PBE gives As_{Al}^0 (next to 1 N) in Al3InN3As [P3m1] ((0001) biaxial strain ε = +3% (indexed on the ordered crystal's axes), 32 atoms per cell) a density of states within about 0.4 eV of the Fermi energy of 0.075 states/eV per atom.
r²SCAN+SOC gives Ca15Sr2Ba [C2/m] a density of states within about 0.4 eV of the Fermi energy of 1.113 states/eV per atom.
vdW-DF-cx gives Ti_{Zr} in VZrHfN3 [P3m1] (substitution level 1/4) (remark: doubtful: the cells may differ in a second way, such as a distortion that only some of them made, so their differences needn't come from the stated change) a density of states within about 0.4 eV of the Fermi energy of 0.442 states/eV per atom.
LAK gives Hf4ZrTiN4 [Pm] a density of states within about 0.4 eV of the Fermi energy of 0.331 states/eV per atom.
WC gives cubic Laves phase Pd2Sr a density of states within about 0.4 eV of the Fermi energy of 0.465 states/eV per atom.
LAK predicts that In4Mg2SbAs [Cc] (remark: doubtful) has a density of states within about 0.4 eV of the Fermi energy of 0.250 states/eV per atom.
PBE gives Ga_{Al} (site 2 of 3) in D023 zirconium trialuminide (Ga doping level: 4.17%) a density of states within about 0.4 eV of the Fermi energy of 0.267 states/eV per atom.
PBE gives a neutral W vacancy (8-fold site) in NbW2Mo2 [I4mm] (25-atom cell) a density of states within about 0.4 eV of the Fermi energy of 0.666 states/eV per atom.
optB86b-vdW predicts that V6Ni16Si7 [Fm-3m] has a density of states within about 0.4 eV of the Fermi energy of 0.957 states/eV per atom, a spin polarization near the Fermi level of 17.40 % and a highest spin magnetic moment among all atomic sites of 0.837 μB.
r2SCAN gives CrNbHfN3 [P3m1] a density of states within about 0.4 eV of the Fermi energy of 0.197 states/eV per atom.
r²SCAN+rVV10 gives V_{W}^0 (site 1 of 3) in MoW3GeSi7 [Cm] (36-atom host supercell) a density of states within about 0.4 eV of the Fermi energy of 0.133 states/eV per atom.
PBE predicts that Ga substituting for Si (next to 4 Co) in Co2NiSi6 [P-3m1] (1 in 24) has a density of states within about 0.4 eV of the Fermi energy of 0.281 states/eV per atom.
PBEsol predicts that N_{i}^0 in Nb3CN2 [P-6m2] (24-atom host supercell) has a density of states within about 0.4 eV of the Fermi energy of 0.236 states/eV per atom.
LDA predicts that A15 triniobium aluminide [Pm-3n] has a density of states within about 0.4 eV of the Fermi energy of 1.257 states/eV per atom.
PBE gives C_{Si}^0 (site 3 of 3) in Ge2Si3C3Sn2 [P3m1] (30-atom host supercell) a density of states within about 0.4 eV of the Fermi energy of 0.095 states/eV per atom.
PBEsol predicts that dhcp aluminum has a density of states within about 0.4 eV of the Fermi energy of 0.386 states/eV per atom.